Computed values

Within r²SCAN+rVV10, GaN in the flat-layer P6_3/mmc-type hexagonal structure (planarity imposed), with Mg on 6.25% and Mo on 2.08% of cation sites (fully relaxed, single Ga₄₄Mg₃MoN₄₈ SQS) is found to have a mean atomic charge of Ga from Bader analysis of 1.70 e, a mean atomic charge of Mg from Bader analysis of 1.71 e, a mean atomic charge of Mo from Bader analysis of 2.28 e and a mean atomic charge of N from Bader analysis of -1.71 e.